First-principles data

Formula & Case & Functional & Remark & Ionization potential [eV] \\
\hline
SnGeS$_4$ & two-dimensional structure, -2% uniaxial strain in its plane, at right angles to a shortest lattice vector & PBE & - & 6.53 \\
WS$_2$ & two-dimensional structure & r2SCAN & - & 5.92 \\
MgI$_2$ & two-dimensional structure, -0.8% uniaxial strain in its plane, at right angles to a shortest lattice vector & PBEsol & - & 6.33 \\
CrPSe4 & sheet, +3% biaxial strain in its plane & LDA & - & 5.40 \\
GeBi$_2$Te$_4$ & two-dimensional structure, +3% biaxial strain in its plane & PBE & doubtful & 4.75 \\
CoNiBr$_4$ & two-dimensional structure & r2SCAN & - & 6.39 \\
GaTe & sheet & PBE & - & 5.06 \\
InSbSeTe$_2$ & two-dimensional structure & r2SCAN & doubtful & 5.31 \\